Compound	Space group	Theory	Result
BaSrOCl2	C2/m, monoclinic	DFT-r2SCAN	density 3.84 g/cm³; energy above competing phases 51 meV/atom; cohesive energy 4.76 eV/atom
Ca2YCuS4	Pnma, orthorhombic	DFT-r2SCAN	shear modulus 36 GPa; Young's modulus 89 GPa
spinel CdAl2S4	Fd-3m	r2SCAN+rVV10	net magnetic moment 0.00 μB per atom
Ag2CdGeSe2S2	Fmm2, orthorhombic	an optimally tuned hybrid with spin-orbit coupling	calculated band gap 1.44 eV